InAs, (110) surface plane, InAs termination above InAs, from the bulk band edges / HSE06 / E$_{vac}$ − E$_{CBM}$ 4.8 eV; vs experimental value: electron affinity = 4.9 eV (single crystal, (110) face, photoelectric threshold minus gap)